DFT results

Hf2Ir2Co2InPb in P-4m2 by WC -> DOS near EF (about ±0.2 eV) 0.358 states/eV per atom, spin polarization near the Fermi level 46.08 %, max. atomic spin moment ms 1.276 μB
Ru4CoNi3 in Imm2, under 5 GPa pressure by PBEsol -> DOS near EF (about ±0.2 eV) 1.145 states/eV per atom, spin polarization near the Fermi level -4.21 %, max. atomic spin moment ms 0.948 μB
ZrIrCo4 in F-43m, uniaxial strain ∥ [001]: +0.5% by r2SCAN -> DOS near EF (about ±0.2 eV) 0.825 states/eV per atom, spin polarization near the Fermi level -44.20 %, max. atomic spin moment ms 1.868 μB, orbital contribution to the magnetic moment of the most magnetic element 0.067 μB, strain energy per atom 0.234 meV/atom, applied uniaxial stress (σ > 0 for tension) 1.043 GPa
Mn2Fe2Pd3 in Imm2, +2.25% shear strain between [100] and [010] by PBEsol (remark: doubtful) -> DOS near EF (about ±0.2 eV) 0.951 states/eV per atom, spin polarization near the Fermi level 7.87 %, max. atomic spin moment ms 2.514 μB, strain energy per atom 2.270 meV/atom, τ 2.553 GPa